Computed values

| compound | symmetry | case | method | a [Å] | unit-cell edge length b [Å] | unit cell dimension c [Å] | density [g/cc] | mean nearest-neighbor separation [Å] | shortest center-to-vertex distance in the O coordination polyhedron [Å] |
|---|---|---|---|---|---|---|---|---|---|
| Pb2SbNbO6 | Amm2 | +2% biaxial strain in the (010) plane | GGA-PBE | 8.159 | 6.172 | 7.906 | 6.048 | 2.001 | 1.826 |